With r2SCAN, we obtain for interstitial In near the interface of amorphous Al2O3 on amorphous InGa3Zn2O8 (4.9 Å into the amorphous Al2O3 from interface 2, bonded to 5 O at charge +3, bonded to 2 O at charge +1) (remark: one site in one model; shallow levels aren't counted; includes a wider rearrangement of the stack; the defect moves or rebonds away from this site) a thermodynamically stable charge state for all Fermi levels in the gap of amorphous InGa3Zn2O8 of 3 e.